When a surface Si atom (bonded to 3 Si, and to Cl of the adsorbate; 0.4 Å below the adsorbate-free surface's top heavy atom; one of 4 alike) beside reacted GeCl4 (split into Cl2Ge (on Si) and 2 × Cl (on Si)) on unpassivated silicon (100) in the p(2×2) tilted-dimer structure (at a coverage of 0.85/nm²) is calculated with PBEsol ΔSCF on r²SCAN+rVV10 geometries (remark: its lab check passed, but had no case like this; other products may be lower), the Si 2p3/2 core-level binding energy (CLBE, from the surface's pre-adsorption vacuum level, aligned to one measured peak) is 105.04 eV and the ΔBE(Si 2p3/2) vs. the substrate peak is 0.70 eV.

When a Si atom (in C4H12NO3Si; bonded to N and 2 C, and to O of the surface) of the adsorbed product of the step O-SiMe2(NMe2)* + O3 → O-SiMe2(NMeCH2-OOOH)* (earlier: SiMe2(NMe2)2 binds at O-H and loses NMe2 as HNMe2) on (101) face of alpha-cristobalite SiO₂ carrying 4.9 hydroxyls per square nanometre as single silanols (at a coverage of 0.61/nm²) is calculated with r²SCAN ΔSCF on r²SCAN+rVV10 geometries (remark: its lab check passed, but had no case like this; the product may have lower forms), the Si 2p3/2 core-level binding energy (CLBE, from the surface's pre-adsorption vacuum level, aligned to one measured peak) is 107.14 eV, the ΔBE(Si 2p3/2) vs. the substrate peak is -1.51 eV, the initial-state term of ΔEB(Si 2p3/2) relative to the substrate line is -1.19 eV and the final-state component of the Si 2p3/2 CLS (referenced to the substrate line) is -0.32 eV.